Calculated properties

The reaction Zn-O + CH3OH → Zn-OCH3 + H-O of one molecule with one Zn-O bond in InGaZnO4 in the amorphous state (at one 1.97 Å bond picked for a low transition state, with the attacked Zn bonded to 4 O, and the leaving O to 2 Zn and 2 In at angles of 84°, 113° and 166° to the bond) was studied in transition-state theory on r2SCAN+rVV10 (remark: not checked against measurements; a learned potential made the glass; other bonds change too; may be several orders of magnitude too high; the search is unsure in glasses with a metal; the highest of 2 saddles; rough, as the saddle's unstable mode wasn't resolved; a higher saddle may lie on the way; no tunnelling or back reaction), where its base-10 logarithm of the per-bond reaction rate in s⁻¹ under equilibrium with the gas phase (p = 1 bar, T = 25 °C) equals -11.8.
The reaction Si-O + NH3 → Si-NH2 + H-O of one molecule with one Si-O bond in CaMgSi2O6 in the amorphous state (at one 1.68 Å bond picked as typical, with the attacked Si bonded to 4 O, and the leaving O to 2 Si and 1 Ca at angles of 89° and 124° to the bond) was studied in transition-state theory on r2SCAN+rVV10 (remark: not checked against measurements; a learned potential made the glass; other bonds change too; may be several orders of magnitude too high; the search is unsure in glasses with a metal; the highest of 2 saddles; rough, as the saddle's unstable mode wasn't resolved; includes a lasting rearrangement of the glass; no tunnelling or back reaction), where its base-10 logarithm of the per-bond reaction rate in s⁻¹ under equilibrium with the gas phase (p = 1 bar, T = 25 °C) equals -31.0.
The reaction La-O + H2 → La-H + H-O of one molecule with one La-O bond in La2Si2O7 in the amorphous state (at one 2.43 Å bond picked as typical, with the attacked La bonded to 8 O, and the leaving O to 1 Si and 2 La at angles of 108° and 157° to the bond) was studied in transition-state theory on r2SCAN+rVV10 (remark: not checked against measurements; a learned potential made the glass; other bonds change too; the search is unsure in glasses with a metal; rough, as the saddle's unstable mode wasn't resolved; the attacked bond doesn't fully break; no tunnelling or back reaction), where its base-10 logarithm of the per-bond reaction rate in s⁻¹ under equilibrium with the gas phase (p = 1 bar, T = 400 °C) equals -7.6 and its base-10 logarithm of the per-bond reaction rate in s⁻¹ under equilibrium with the gas phase (p = 1 bar, T = 900 °C) equals -1.8.
Within transition-state theory on r2SCAN+rVV10, the reaction Hf-O + CH3OH → Hf-OCH3 + H-O of one molecule with one Hf-O bond in HfSiO4 in the amorphous state (at one 2 Å bond picked for a low transition state, with the attacked Hf bonded to 6 O, and the leaving O to 1 Si and 1 Hf at an angle of 164° to the bond) (remark: not checked against measurements; a learned potential made the glass; other bonds change too; the search is unsure in glasses with a metal; no tunnelling or back reaction) is found to have a base-10 logarithm of the per-bond reaction rate in s⁻¹ under equilibrium with the gas phase (p = 1 bar, T = 400 °C) of 8.1 and a base-10 logarithm of the per-bond reaction rate in s⁻¹ under equilibrium with the gas phase (p = 1 bar, T = 900 °C) of 6.0.